monoclinic ZrO2 (P21/c), Cr on Zr's site, charge -1, spin 3/2, about C1 symmetry, nucleus: Zr with 7 O at 2.05 to 2.27 Å, 3.12 Å from the atom with the most spin | HSE06 (remark: hardly checked against measurements for such a metal; the isotropic part is numerically unsure by about 3 MHz; the isotropic part lacks core polarization) | ⁹¹Zr principal hyperfine coupling constant of smallest magnitude: -3.33 MHz | ⁹¹Zr hyperfine interaction tensor eigenvalue of second-largest magnitude: -3.71 MHz | ⁹¹Zr principal hyperfine coupling constant of largest magnitude: -4.69 MHz
HfZrO4 (Pc), W on Hf's site next to a vacancy of Zr, polar orthorhombic phase, Hf and Zr in alternate (001) planes, charge -1, spin 1/2, about C1 symmetry, nucleus: Zr with 7 O at 2.04 to 2.31 Å, 3.22 Å from the atom with the most spin | HSE06 (remark: this charge is never the stable one; the isotropic part is numerically unsure by about 3 MHz; the isotropic part lacks core polarization) | ⁹¹Zr principal hyperfine coupling constant of smallest magnitude: 1.59 MHz | ⁹¹Zr hyperfine interaction tensor eigenvalue of second-largest magnitude: 1.96 MHz | ⁹¹Zr principal hyperfine coupling constant of largest magnitude: 2.12 MHz
tetragonal ZrSiO4 (I4_1/amd), N–vacancy defect pair (N_O–V_O), charge 0, spin 1/2, about Cs symmetry, nucleus: Zr with 6 O at 2.07 to 2.27 Å and 1 N at 2.12 Å, 3.06 Å from the atom with the most spin | HSE06 (remark: this charge is never the stable one; the isotropic part is numerically unsure by about 3 MHz; the isotropic part lacks core polarization) | ⁹¹Zr principal hyperfine coupling constant of smallest magnitude: 8.84 MHz | ⁹¹Zr hyperfine interaction tensor eigenvalue of second-largest magnitude: 14.0 MHz | ⁹¹Zr principal hyperfine coupling constant of largest magnitude: 16.1 MHz